Computed values

With Boltzmann transport with scattering in proportion to the density of states (r2SCAN's bands fitted to HSE06's, with spin-orbit coupling), we obtain for Mg3ZnSe4 in Pmn21 (temperature: 900, bands: hse06, doping: 19) a Seebeck coefficient with 10¹⁹ electrons per cm³ at 900 K, with scattering in proportion to the density of states of -185 μV/K and a Seebeck coefficient with 10¹⁹ holes per cm³ at 900 K, with scattering in proportion to the density of states of 450 μV/K.
With Boltzmann transport with scattering in proportion to the density of states (r2SCAN's bands fitted to HSE06's, with spin-orbit coupling), we obtain for ordered MgSe0.2S0.8 in R-3m, rhombohedral (temperature: 900, bands: hse06, doping: 19) a Seebeck coefficient with 10¹⁹ electrons per cm³ at 900 K, with scattering in proportion to the density of states of -344 μV/K and a Seebeck coefficient with 10¹⁹ holes per cm³ at 900 K, with scattering in proportion to the density of states of 331 μV/K.
With Boltzmann transport with scattering in proportion to the density of states (r2SCAN's bands fitted to HSE06's, with spin-orbit coupling), we obtain for WHg2O4 in C2/c, monoclinic (temperature: 900, bands: hse06, doping: 19) a Seebeck coefficient with 10¹⁹ electrons per cm³ at 900 K, with scattering in proportion to the density of states of -457 μV/K and a Seebeck coefficient with 10¹⁹ holes per cm³ at 900 K, with scattering in proportion to the density of states of 422 μV/K.
With Boltzmann transport with scattering in proportion to the density of states (r2SCAN's bands fitted to HSE06's, with spin-orbit coupling), we obtain for InZnAgSe3 in Cm, monoclinic (temperature: 900, bands: hse06, doping: 19) a Seebeck coefficient with 10¹⁹ electrons per cm³ at 900 K, with scattering in proportion to the density of states of -119 μV/K and a Seebeck coefficient with 10¹⁹ holes per cm³ at 900 K, with scattering in proportion to the density of states of 396 μV/K.
With Boltzmann transport with scattering in proportion to the density of states (r2SCAN's bands fitted to HSE06's, with spin-orbit coupling), we obtain for warwickite-type MgGaO4B (temperature: 900, bands: hse06, doping: 19) a Seebeck coefficient with 10¹⁹ electrons per cm³ at 900 K, with scattering in proportion to the density of states of -281 μV/K and a Seebeck coefficient with 10¹⁹ holes per cm³ at 900 K, with scattering in proportion to the density of states of 547 μV/K.
Calculations on chalcopyrite AlCuTe2 (temperature: 900, bands: hse06, doping: 19) with Boltzmann transport with scattering in proportion to the density of states (r2SCAN's bands fitted to HSE06's, with spin-orbit coupling) yield a Seebeck coefficient with 10¹⁹ electrons per cm³ at 900 K, with scattering in proportion to the density of states of -304 μV/K and a Seebeck coefficient with 10¹⁹ holes per cm³ at 900 K, with scattering in proportion to the density of states of 345 μV/K.
Calculations on LaVO4 in P21/c (temperature: 900, bands: hse06, doping: 19) with Boltzmann transport with scattering in proportion to the density of states (r2SCAN's bands fitted to HSE06's, with spin-orbit coupling) yield a Seebeck coefficient with 10¹⁹ electrons per cm³ at 900 K, with scattering in proportion to the density of states of -620 μV/K and a Seebeck coefficient with 10¹⁹ holes per cm³ at 900 K, with scattering in proportion to the density of states of 547 μV/K.
Calculations on Sc3BiS6 in P2_1/m, monoclinic (temperature: 900, bands: hse06, doping: 19) with Boltzmann transport with scattering in proportion to the density of states (r2SCAN's bands fitted to HSE06's, with spin-orbit coupling) yield a Seebeck coefficient with 10¹⁹ electrons per cm³ at 900 K, with scattering in proportion to the density of states of -431 μV/K and a Seebeck coefficient with 10¹⁹ holes per cm³ at 900 K, with scattering in proportion to the density of states of 408 μV/K.
With Boltzmann transport with scattering in proportion to the density of states (r2SCAN's bands fitted to HSE06's, with spin-orbit coupling), we obtain for SrBiO3 in P21/c (temperature: 900, bands: hse06, doping: 19) a Seebeck coefficient with 10¹⁹ electrons per cm³ at 900 K, with scattering in proportion to the density of states of -266 μV/K and a Seebeck coefficient with 10¹⁹ holes per cm³ at 900 K, with scattering in proportion to the density of states of 517 μV/K.
Calculations on AuZnCsSe2 in Cmme, orthorhombic (temperature: 900, bands: hse06, doping: 19) with Boltzmann transport with scattering in proportion to the density of states (r2SCAN's bands fitted to HSE06's, with spin-orbit coupling) yield a Seebeck coefficient with 10¹⁹ electrons per cm³ at 900 K, with scattering in proportion to the density of states of -358 μV/K and a Seebeck coefficient with 10¹⁹ holes per cm³ at 900 K, with scattering in proportion to the density of states of 429 μV/K.
With Boltzmann transport with scattering in proportion to the density of states (r2SCAN's bands fitted to HSE06's, with spin-orbit coupling), we obtain for MoBi6O12 in R-3, rhombohedral (temperature: 900, bands: hse06, doping: 19) a Seebeck coefficient with 10¹⁹ electrons per cm³ at 900 K, with scattering in proportion to the density of states of -429 μV/K and a Seebeck coefficient with 10¹⁹ holes per cm³ at 900 K, with scattering in proportion to the density of states of 439 μV/K.
Calculations on Sn2Cd2AsP3 in C2, monoclinic (temperature: 900, bands: hse06, doping: 19) with Boltzmann transport with scattering in proportion to the density of states (r2SCAN's bands fitted to HSE06's, with spin-orbit coupling) yield a Seebeck coefficient with 10¹⁹ electrons per cm³ at 900 K, with scattering in proportion to the density of states of -79 μV/K and a Seebeck coefficient with 10¹⁹ holes per cm³ at 900 K, with scattering in proportion to the density of states of 330 μV/K.